First-principles data

At the HSE12 level, MgNa$_{2}$Se$_{4}$Zr (space group P2/m, monoclinic) (-0.5% (010) biaxial strain) shows a computed band gap E$_{g}$ of 1.77 eV.

According to r2SCAN meta-GGA, Be2Zn3CdSe2Te4 (space group C2) has a CBM effective mass of 0.16 m₀.

At the DFT (PBEsol) level, GaGeO$_{3}$ (space group P$\bar{3}$1m, trigonal) shows a min. optical phonon freq. at Γ (imag. as negative) of 168.3 1/cm, an average electronic part of the relative permittivity of 4.008, an average lattice thermal conductivity at 300 K of 31.95 W/m-K, a lattice contribution to the thermal conductivity normal to the c axis at 300 K of 38.44 W/m-K, an average lattice thermal conductivity of the isotopically pure crystal at 300 K of 32.70 W/m-K and a zero-frequency electronic refractive index (directional average) of 2.002.

At the HSE06 hybrid DFT level, HfMo$_{4}$Sc (space group F$\bar{4}$3m, cubic) shows a min. optical phonon freq. at Γ (imag. as negative) of 142.5 1/cm.